First-principles data

| formula | case | method | remark | ¹¹⁵In C_Q [MHz] |
|---|---|---|---|---|
| non-crystalline In-Ga oxide of metal composition In:Ga = 2:1 | In atom (bonded to 5 O at 2.08 to 2.27 Å), pristine structure from quench run 7 | r2SCAN with semicore states | such values missed their lab check, which had only other elements; a learned potential made the glass | -153 |